Simulation summary

crystal; method; remark; reaction energy with each species adsorbed separately [eV]
breakdown of CF₃C(O)₂CHC(O)O already adsorbed on copper (111) into CF₃C(O)O* and CHC(O)O*; RPBE//rev-vdW-DF2; not checked against measurements; -1.03